First-principles data

When aqueous [Hf(C3H2O4)2(OH)2]²⁻ (octahedral, singlet, ligand bound by 4 carboxyl O; ligand, in any protonation state: malonate) is calculated with B3LYP-D4/C-PCM with no outer waters, the shortest Hf–O(carboxyl) bond length is 2.129 Å, the longest bonded Hf–O(carboxy) distance is 2.177 Å and the length of the Hf–O(H) bond is 2.014 Å.